Calculated properties

r2SCAN meta-GGA run on amorphous Ga₂O₃, O atom (bonded to 3 Ga; 3.36 Å from the defect) at interstitial H (charge +1; as a hydroxyl; nearest metals Ga at 2.5 Å, Ga at 2.5 Å, Ga at 2.8 Å, Ga at 2.9 Å and Ga at 3.2 Å) (remark: not checked against measurements; a learned potential made the glass; includes a lasting rearrangement of the glass; without the cell's charged background, about 0.2 eV higher per unit of positive charge; with the core hole its sign may differ) finished: O 1s binding energy shift without final-state effects, relative to the O average in the defect-free film = 0.61 eV, initial-state ΔBE(O 1s) vs. the same atom without the defect = 0.10 eV
r2SCAN meta-GGA run on amorphous indium gallium oxide with an atomic In:Ga ratio of 1:1, O atom (neighbours Ga at 2.00 Å (which has 5 O), In at 2.09 Å (5 O), In at 2.13 Å (6 O)), defect-free, quenched sample 7 (remark: not checked against measurements; a learned potential made the glass) finished: O 1s binding energy shift without final-state effects, relative to the O average in the defect-free film = -0.32 eV
r2SCAN meta-GGA run on amorphous multicomponent oxide with In, Ga and Zn cations in a mole ratio of 2:3:1, O atom (bonded to 2 In and 1 Ga; 2.33 Å from the defect) at interstitial H (charge +1; as a hydroxyl; nearest metals Ga at 2.5 Å, In at 2.6 Å, In at 2.8 Å, In at 2.8 Å and In at 3.1 Å) (remark: not checked against measurements; a learned potential made the glass; without the cell's charged background, about 0.2 eV higher per unit of positive charge; with the core hole its sign may differ) finished: O 1s binding energy shift without final-state effects, relative to the O average in the defect-free film = -0.54 eV, initial-state ΔBE(O 1s) vs. the same atom without the defect = 0.19 eV
r2SCAN meta-GGA run on amorphous gallium zinc oxide with an atomic Ga:Zn ratio of 1:5, O atom (bonded to 4 Zn; 2.82 Å from the defect) at an O vacancy holding one H (charge +1; as H on metal; the missing O was bonded to 1 Ga and 2 Zn; nearest metals Ga at 1.7 Å, Zn at 1.9 Å, Zn at 2.1 Å, Ga at 3.2 Å and Zn at 3.2 Å) (remark: not checked against measurements; a learned potential made the glass; without the cell's charged background, about 0.2 eV higher per unit of positive charge; with the core hole its sign may differ) finished: O 1s binding energy shift without final-state effects, relative to the O average in the defect-free film = 0.25 eV, initial-state ΔBE(O 1s) vs. the same atom without the defect = 0.36 eV
r2SCAN meta-GGA run on amorphous multicomponent oxide with In, Ga and Zn cations in a mole ratio of 5:1:3, O atom (bonded to 4 In and 1 Zn; 3.16 Å from the defect) at an O vacancy holding two H (charge +2; as one H on metal and a hydroxyl; the missing O was bonded to 2 In and 2 Zn; nearest metals In at 1.9 Å, Zn at 2.1 Å, Zn at 2.2 Å, In at 2.6 Å and Zn at 3.7 Å) (remark: not checked against measurements; a learned potential made the glass; without the cell's charged background, about 0.2 eV higher per unit of positive charge; with the core hole its sign may differ) finished: O 1s binding energy shift without final-state effects, relative to the O average in the defect-free film = 0.49 eV, initial-state ΔBE(O 1s) vs. the same atom without the defect = 0.13 eV
r2SCAN meta-GGA run on amorphous indium zinc oxide with an atomic In:Zn ratio of 5:1, O atom (bonded to 3 In and 1 Zn; 3.71 Å from the defect) at an O vacancy (charge 0; the missing O was bonded to 3 In; nearest metals In at 1.8 Å, In at 1.9 Å, In at 2.2 Å, Zn at 3.4 Å and Zn at 3.5 Å) (remark: not checked against measurements; a learned potential made the glass; it may ionize in a larger cell; includes a lasting rearrangement of the glass; with the core hole its sign may differ) finished: O 1s binding energy shift without final-state effects, relative to the O average in the defect-free film = -0.14 eV, initial-state ΔBE(O 1s) vs. the same atom without the defect = -0.19 eV
r2SCAN meta-GGA run on amorphous indium gallium oxide with an atomic In:Ga ratio of 1:2, O atom (bonded to 1 In and 2 Ga; 3.30 Å from the defect) at an O vacancy (charge +2; the missing O was bonded to 1 In and 2 Ga; nearest metals Ga at 2.1 Å, Ga at 2.4 Å, Ga at 2.8 Å, In at 3.2 Å and Ga at 3.4 Å) (remark: not checked against measurements; a learned potential made the glass; includes a lasting rearrangement of the glass; without the cell's charged background, about 0.2 eV higher per unit of positive charge; with the core hole its sign may differ) finished: O 1s binding energy shift without final-state effects, relative to the O average in the defect-free film = 0.30 eV, initial-state ΔBE(O 1s) vs. the same atom without the defect = 0.04 eV
r2SCAN meta-GGA run on amorphous indium zinc oxide with an atomic In:Zn ratio of 1:3, O atom (bonded to 1 In and 3 Zn; 3.37 Å from the defect) at an O vacancy (charge 0; the missing O was bonded to 4 Zn; nearest metals Zn at 1.6 Å, Zn at 1.8 Å, Zn at 1.9 Å, Zn at 2.1 Å and Zn at 3.5 Å) (remark: not checked against measurements; a learned potential made the glass; with the core hole its sign may differ) finished: O 1s binding energy shift without final-state effects, relative to the O average in the defect-free film = -0.07 eV, initial-state ΔBE(O 1s) vs. the same atom without the defect = -0.04 eV